perovskite SrZrO₃ with 1 Zr replaced by Ce in a supercell of 8 formula units, T = 0 K, single domain, constant-strain conditions, stress-free P1̄ geometry, pseudo-cubic c ≥ b ≥ a / DFT-PBEsol (remark: the same calculation in r2SCAN+rVV10 missed its lab check) / mean zero-frequency dielectric permittivity ε(0) 37.9 / static k-value in the a direction 42.4 / static relative permittivity along the b axis 35.0 / static permittivity ε_c 36.3
P21/c monoclinic phase of Hf₀.₅Zr₀.₅O₂ with Ho dopants at 18.8% of cation sites and charge-neutralizing O vacancies at 4.69% of sites, cell and ions relaxed to zero stress, single Hf₁₃Zr₁₃Ho₆O₆₁ SQS cell / r2SCAN+rVV10 / one third of the trace of the static dielectric tensor at fixed strain 17.6 / lowest eigenvalue of the clamped static dielectric tensor 15.6 / intermediate principal clamped static permittivity ε^S 18.1 / highest principal static relative permittivity at constant strain 19.1